DFT results

1. m-HfO2 (-111) slab in vacuum (P21/c, 6 cation layers), 2 substitutional Gd (surface-layer Hf site) and 1 V_O per 44 Å² supercell, clean slab: r²SCAN+rVV10 (remark: this method missed its lab check) segregation energy from the film's middle (negative if favorable) -1.284 eV per Gd
2. isolated slab with 6 metal-atom layers built from bulk ferroelectric Pca21 ZrO2 in the (100) orientation, polar axis along c, 1×2 supercell, clean surfaces, 2 Gd substituting for Zr in the outermost cation layer, 1 O vacancy, both per 51 Å² supercell: r²SCAN on r²SCAN+rVV10 geometries (remark: the same calculation in r2SCAN+rVV10 missed its lab check; the doped film is only metastable; the doped film is only metastable with the dopants in the middle) segregation energy from the film's middle (negative if favorable) -0.474 eV per Gd